First-principles data

## Ca2Pd2In3 (space group C2/m)
r2SCAN results
average atomic basin volume of calcium from Bader analysis: 14.8 Å^3
average atomic basin volume of palladium from Bader analysis: 26.1 Å^3
average atomic basin volume of indium from Bader analysis: 26.2 Å^3

## monoclinic As$_4$Ni$_2$Pd$_2$TiZr$_2$ (space group Pm, monoclinic)
r2SCAN results
average atomic basin volume of zirconium from Bader analysis: 13.8 Å^3
average atomic basin volume of titanium from Bader analysis: 10.7 Å^3
average atomic basin volume of nickel from Bader analysis: 12.7 Å^3
average atomic basin volume of palladium from Bader analysis: 18.5 Å^3
average atomic basin volume of arsenic from Bader analysis: 20.9 Å^3

## BaCaS2 (space group P4/nmm)
r²SCAN+rVV10 results
average atomic basin volume of barium from Bader analysis: 26.1 Å^3
average atomic basin volume of calcium from Bader analysis: 14.7 Å^3
average atomic basin volume of sulfur from Bader analysis: 35.9 Å^3

## ε-diiron nitride
r2SCAN results
average atomic basin volume of iron from Bader analysis: 10.4 Å^3
average atomic basin volume of nitrogen from Bader analysis: 9.4 Å^3

## tetragonal BiInMg$_4$ (space group P4/mmm, tetragonal)
r2SCAN results
average atomic basin volume of magnesium from Bader analysis: 8.9 Å^3
average atomic basin volume of indium from Bader analysis: 63.6 Å^3
average atomic basin volume of bismuth from Bader analysis: 61.6 Å^3

## orthorhombic AgAsS$_4$Sn (space group Imma, orthorhombic)
r2SCAN results
average atomic basin volume of silver from Bader analysis: 22.2 Å^3
average atomic basin volume of tin from Bader analysis: 15.0 Å^3
average atomic basin volume of arsenic from Bader analysis: 16.0 Å^3
average atomic basin volume of sulfur from Bader analysis: 25.5 Å^3

## hexagonal As$_7$Ca$_2$Mn$_{12}$ (space group P$\bar{6}$, hexagonal)
r2SCAN results
average atomic basin volume of calcium from Bader analysis: 13.3 Å^3
average atomic basin volume of manganese from Bader analysis: 13.3 Å^3
average atomic basin volume of arsenic from Bader analysis: 23.6 Å^3

## trigonal Cl$_6$HgNaSc (space group P$\bar{3}$1c, trigonal)
r²SCAN+rVV10 results
average atomic basin volume of sodium from Bader analysis: 9.4 Å^3
average atomic basin volume of mercury from Bader analysis: 19.6 Å^3
average atomic basin volume of scandium from Bader analysis: 9.6 Å^3
average atomic basin volume of chlorine from Bader analysis: 31.0 Å^3

## cubic Pd$_3$S$_4$ (space group Fd$\bar{3}$m, cubic)
r2SCAN results
average atomic basin volume of palladium from Bader analysis: 16.2 Å^3
average atomic basin volume of sulfur from Bader analysis: 19.5 Å^3

## orthorhombic AsP$_2$Y$_4$ (space group Cmcm, orthorhombic)
r2SCAN results
average atomic basin volume of yttrium from Bader analysis: 17.9 Å^3
average atomic basin volume of arsenic from Bader analysis: 37.3 Å^3
average atomic basin volume of phosphorus from Bader analysis: 31.8 Å^3

## orthorhombic Ca$_2$Ni$_7$P$_4$ (space group Pmn2$_1$, orthorhombic)
r2SCAN results
average atomic basin volume of calcium from Bader analysis: 11.9 Å^3
average atomic basin volume of nickel from Bader analysis: 11.9 Å^3
average atomic basin volume of phosphorus from Bader analysis: 16.2 Å^3

## monoclinic C$_{13}$H$_{21}$NO$_4$S (space group C2, monoclinic)
r²SCAN+rVV10 results
average atomic basin volume of carbon from Bader analysis: 7.6 Å^3
average atomic basin volume of hydrogen from Bader analysis: 6.2 Å^3
average atomic basin volume of oxygen from Bader analysis: 15.7 Å^3
average atomic basin volume of nitrogen from Bader analysis: 9.8 Å^3
average atomic basin volume of sulfur from Bader analysis: 5.8 Å^3

## monoclinic Li$_5$O$_5$Tc (space group C2/m, monoclinic)
r2SCAN results
average atomic basin volume of lithium from Bader analysis: 3.1 Å^3
average atomic basin volume of technetium from Bader analysis: 9.5 Å^3
average atomic basin volume of oxygen from Bader analysis: 15.4 Å^3

## monoclinic Ag$_2$PdZn$_4$ (space group P2/m, monoclinic)
r2SCAN results
average atomic basin volume of palladium from Bader analysis: 17.1 Å^3
average atomic basin volume of silver from Bader analysis: 18.0 Å^3
average atomic basin volume of zinc from Bader analysis: 13.6 Å^3

## rhombohedral AsCu$_6$ (space group R$\bar{3}$m, rhombohedral)
r2SCAN results
average atomic basin volume of copper from Bader analysis: 11.5 Å^3
average atomic basin volume of arsenic from Bader analysis: 16.6 Å^3

## orthorhombic BCoNi (space group Fdd2, orthorhombic)
r2SCAN results
average atomic basin volume of cobalt from Bader analysis: 9.8 Å^3
average atomic basin volume of nickel from Bader analysis: 10.6 Å^3
average atomic basin volume of boron from Bader analysis: 7.2 Å^3